DFT results

SnGe3O6 (space group R3); optB88-vdW; lowest ω_opt(Γ) (< 0 if imaginary): 124.2 cm-1
RbAgO2 (space group No. 47), same cell size and shape as KAgO2; HSE06; lowest ω_opt(Γ) (< 0 if imaginary): 85.44 cm-1
SrZrPt2 (space group No. 123); r2SCAN; lowest ω_opt(Γ) (< 0 if imaginary): 70.15 cm-1
TiS (space group P63/mmc), +1.5% shear strain between [11-20] and [1-100]; PBEsol; lowest ω_opt(Γ) (< 0 if imaginary): 253.6 cm-1
TiPtS3Se (space group P3m1); r²SCAN+D3(BJ); lowest ω_opt(Γ) (< 0 if imaginary): 21.47 cm-1
HfPtAu2 (space group P4/mmm); PBEsol; lowest ω_opt(Γ) (< 0 if imaginary): 46.28 cm-1
TaSi (space group No. 63); MACE-MPA-0 (machine-learned potential); lowest ω_opt(Γ) (< 0 if imaginary): 97.96 cm-1
Ba2Rh2Zn (space group No. 166); PBEsol; lowest ω_opt(Γ) (< 0 if imaginary): 27.26 cm-1
BaMgCu2P2 (space group No. 164); HSE12s; lowest ω_opt(Γ) (< 0 if imaginary): 80.28 cm-1
V5Cu (space group Cmmm); MACE-MPA-0 (machine-learned potential); lowest ω_opt(Γ) (< 0 if imaginary): 127.8 cm-1
Mo2Pd5Ir (space group No. 38); SevenNet-0 (machine-learned potential); lowest ω_opt(Γ) (< 0 if imaginary): 63.69 cm-1
1T-SiTe2 (space group P-3m1), +2.4% biaxial strain in the (0001) plane, other dimensions held; LDA; lowest ω_opt(Γ) (< 0 if imaginary): 81.39 cm-1
Be2Cd3S3Se2 (space group No. 160); PBEsol; lowest ω_opt(Γ) (< 0 if imaginary): 21.89 cm-1
Hf2V3Co (space group No. 166), ε_[11-20] = -1%, uniaxial; SevenNet-0 (machine-learned potential); lowest ω_opt(Γ) (< 0 if imaginary): 49.43 cm-1
Cs2TeF4Cl2 (space group I4/mmm); PET-MAD-S 1.6 (machine-learned potential); lowest ω_opt(Γ) (< 0 if imaginary): -37.74 cm-1
Ca2InGaN2 (space group No. 99), P = 3 GPa; HISS; lowest ω_opt(Γ) (< 0 if imaginary): 110.0 cm-1